Calculated properties

Mo substituting for Ru at the Σ3 (111)[1-10] symmetric tilt grain boundary in CsCl-type RuAl, 6.49 solute atoms per nm²
functional: PBEsol + Landauer transport
remark: the same calculation in r2SCAN missed its lab check on pure metals' clean boundaries; may not be converged
solute contribution to the specific grain boundary resistance: 1.05 fΩ m²
RA product: 2.55 fΩ m²
⟨R⟩, average electron reflection probability: 77.9 %
specific Landauer conductance (per unit area): 0.3059 ×10¹⁵ S/m²

Al impurity at the bcc W Σ9 (114)[1-10] symmetric tilt GB, substituting for W, 2.35 solute atoms per nm²
functional: PBEsol + Landauer transport
remark: the same calculation in r2SCAN missed its lab check on pure metals' clean boundaries; the functionals differ widely on the added resistance; may not be converged
solute contribution to the specific grain boundary resistance: 0.080 fΩ m²
RA product: 1.31 fΩ m²
⟨R⟩, average electron reflection probability: 55.4 %
specific Landauer conductance (per unit area): 0.4244 ×10¹⁵ S/m²

Ru at the (114)[1-10] Σ9 STGB of fcc Cu, substituting for Cu, 3.69 solute atoms per nm²
functional: r2SCAN + Landauer transport
remark: this method missed its lab check on pure metals' clean boundaries; a lower structure may exist; may not be converged
solute contribution to the specific grain boundary resistance: 0.27 fΩ m²
RA product: 0.388 fΩ m²
⟨R⟩, average electron reflection probability: 30.5 %
specific Landauer conductance (per unit area): 0.7872 ×10¹⁵ S/m²

solute Ni at the Σ11 (332) [1-10] symmetric tilt boundary of a bcc Mo bicrystal, substituting for Mo, 4.3 solute atoms per nm²
functional: PBEsol + Landauer transport
remark: the same calculation in r2SCAN missed its lab check on pure metals' clean boundaries; may not be converged
solute contribution to the specific grain boundary resistance: -0.020 fΩ m²
RA product: 0.866 fΩ m²
⟨R⟩, average electron reflection probability: 51.9 %
specific Landauer conductance (per unit area): 0.5993 ×10¹⁵ S/m²

Co at the Σ7(321)[-111] symmetric tilt GB in fcc Ir, substituting for Ir, 1.21 solute atoms per nm²
functional: r2SCAN + Landauer transport
remark: this method missed its lab check on pure metals' clean boundaries; what a magnetic solute adds depends strongly on the functional; may not be converged
solute contribution to the specific grain boundary resistance: 0.048 fΩ m²
RA product: 0.803 fΩ m²
⟨R⟩, average electron reflection probability: 61.7 %
specific Landauer conductance (per unit area): 0.7679 ×10¹⁵ S/m²